Calculations on an isolated Au adatom on strained Ru(0001) (in-plane εxx = εyy = −1.5%) with transition-state theory on PBEsol with r2SCAN+rVV10's prefactor (remark: not checked against measurements; only a scale, as the barrier is under 3 kT) yield a rate per path of hopping in the easiest direction (250 °C) of 9.2e+10 s⁻¹ and a rate per path of hopping in the easiest direction (400 °C) of 1.6e+11 s⁻¹.

Calculations on an O monomer on Ag(110) with transition-state theory on PBEsol with r2SCAN+rVV10's prefactor (remark: the same calculation in r2SCAN+rVV10 missed its lab check on barriers; only a scale, as the barrier is under 3 kT) yield a rate per path of hopping in the easiest direction (100 °C) of 1.2e+11 s⁻¹, a rate per path of hopping in the easiest direction (250 °C) of 2.7e+11 s⁻¹ and a rate per path of hopping in the easiest direction (400 °C) of 4.3e+11 s⁻¹.

With transition-state theory on rev-vdW-DF2 with r2SCAN+rVV10's prefactor, we obtain for one Zn atom adsorbed on bare NiSi(010) (Pnma, b < a and b < c) (remark: the same calculation in r2SCAN+rVV10 missed its lab check on barriers; probably depends on the cell's size; the thin slab distorts; the surface is metastable, as it has a lower form) a rate per path of hopping in the easiest direction (25 °C) of 3e+07 s⁻¹, a rate per path of hopping in the easiest direction (100 °C) of 2.9e+08 s⁻¹, a rate per path of hopping in the easiest direction (250 °C) of 3.8e+09 s⁻¹ and a rate per path of hopping in the easiest direction (400 °C) of 1.6e+10 s⁻¹.

With transition-state theory on HSE06//r2SCAN+rVV10 with r2SCAN+rVV10's prefactor, we obtain for an isolated Ag adatom on F-covered Si(111) (F bound 1:1 to the top-layer Si atoms) (remark: the same calculation in r2SCAN+rVV10 missed its lab check on barriers; an idealized termination; only a scale, as the barrier is under 3 kT) a rate per path of hopping in the easiest direction (250 °C) of 1.4e+11 s⁻¹ and a rate per path of hopping in the easiest direction (400 °C) of 2.4e+11 s⁻¹.

Calculations on an isolated Al adatom on strained Au(111) (in-plane εxx = εyy = −1.5%) with transition-state theory on PBEsol with r2SCAN+rVV10's prefactor (remark: not checked against measurements) yield a rate per path of hopping in the easiest direction (25 °C) of 4.4e+10 s⁻¹ and a rate per path of hopping in the easiest direction (100 °C) of 1.1e+11 s⁻¹.

With transition-state theory on rev-vdW-DF2 with r2SCAN+rVV10's prefactor, we obtain for Cl₁/h-BN monolayer (single adatom) (remark: the same calculation in r2SCAN+rVV10 missed its lab check on barriers) a rate per path of hopping in the easiest direction (25 °C) of 1.1e+09 s⁻¹, a rate per path of hopping in the easiest direction (100 °C) of 5.3e+09 s⁻¹, a rate per path of hopping in the easiest direction (250 °C) of 3.3e+10 s⁻¹ and a rate per path of hopping in the easiest direction (400 °C) of 9e+10 s⁻¹.

Calculations on a Re monomer on Al(111) with transition-state theory on RPBE (remark: the same calculation in r2SCAN+rVV10 missed its lab check on barriers; the adatom is metastable, as it's lower once it enters or rearranges the surface; functionals disagree on its spin; the prefactor is assumed, and may be tenfold off) yield a rate per path of hopping in the easiest direction (25 °C) of 2.9e+08 s⁻¹, a rate per path of hopping in the easiest direction (100 °C) of 2.7e+09 s⁻¹, a rate per path of hopping in the easiest direction (250 °C) of 3.7e+10 s⁻¹ and a rate per path of hopping in the easiest direction (400 °C) of 1.7e+11 s⁻¹.

Calculations on an isolated Rh adatom on Rh(111) with 0.25 ML of Mn substituted into the surface layer with transition-state theory on RPBE with PBEsol's prefactor (remark: not checked against measurements; the program warned about an electronic state; the added element's arrangement is assumed) yield a rate per path of hopping in the easiest direction (25 °C) of 2.7e+09 s⁻¹, a rate per path of hopping in the easiest direction (100 °C) of 9.9e+09 s⁻¹ and a rate per path of hopping in the easiest direction (250 °C) of 4.4e+10 s⁻¹.

With transition-state theory on rev-vdW-DF2 with r2SCAN+rVV10's prefactor, we obtain for a single Pd adatom on bare ZrN(100) (remark: the same calculation in r2SCAN+rVV10 missed its lab check on barriers; the program warned about an electronic state; only a scale, as the barrier is under 3 kT) a rate per path of hopping in the easiest direction (400 °C) of 7.3e+10 s⁻¹.

Calculations on a single Al atom adsorbed on monolayer MoTe2 with transition-state theory on rev-vdW-DF2 with r2SCAN+rVV10's prefactor (remark: the same calculation in r2SCAN+rVV10 missed its lab check on barriers; the program warned about an electronic state) yield a rate per path of hopping in the easiest direction (25 °C) of 7.1e+09 s⁻¹, a rate per path of hopping in the easiest direction (100 °C) of 2.7e+10 s⁻¹ and a rate per path of hopping in the easiest direction (250 °C) of 1.2e+11 s⁻¹.

Calculations on the W monomer on Mo(110) with a quarter of the first-layer atoms replaced by Pt with transition-state theory on RPBE with r2SCAN+rVV10's prefactor (remark: not checked against measurements; the added element's arrangement is assumed) yield a rate per path of hopping in the easiest direction (25 °C) of 2.5e-08 s⁻¹, a rate per path of hopping in the easiest direction (100 °C) of 0.00025 s⁻¹, a rate per path of hopping in the easiest direction (250 °C) of 9.3 s⁻¹ and a rate per path of hopping in the easiest direction (400 °C) of 3200 s⁻¹.

Calculations on a single Co adatom on one layer of pseudomorphic Cu on Pt(111) with transition-state theory on r2SCAN+rVV10 (remark: not checked against measurements; it's partly embedded in the top layer; the added element's arrangement is assumed; only a scale, as the barrier is under 3 kT) yield a rate per path of hopping in the easiest direction (100 °C) of 3.9e+11 s⁻¹, a rate per path of hopping in the easiest direction (250 °C) of 7.9e+11 s⁻¹ and a rate per path of hopping in the easiest direction (400 °C) of 1.2e+12 s⁻¹.